Calculated properties

## MgNbB4 (P6/mmm)
DFT-r2SCAN results
magnetic moment: 0.00 μB/atom

## BaC4O4 (I41/a)
DFT-r2SCAN results
ΔEf: -1.23 eV atom⁻¹

## trigonal LaW3O9 (P-3m1)
DFT-r2SCAN results
ΔEf: -2.59 eV atom⁻¹

## tetragonal Al4CO4 (I-4)
DFT-r2SCAN results
ΔEf: -2.44 eV atom⁻¹
observed: Al4CO4 (phase not stated): formation enthalpy = -557.8 kcal/mol (298 K, critically assessed value)